HSE gives Gd on In's site in zinc-blende InP (F-43m) (neutral) a shortest Gd–P distance around Gd (×4) of 2.69 angstrom and a Gd–P bond-stretching stiffness for each of the 4 P atoms closest to Gd of 6.5 eV/Å².